DFT results

compound & symmetry & functional & remark & energy of mixing from RbK2OCl and CsK2OCl in the P4/mbm structure [meV/atom] \\
\hline
ordered Cs$_{0.5}$Rb$_{0.5}$K$_2$OCl & P4/m, #83 & GGA-PBEsol & doubtful: the cell and its end members may not have kept one structure & 2.713 \\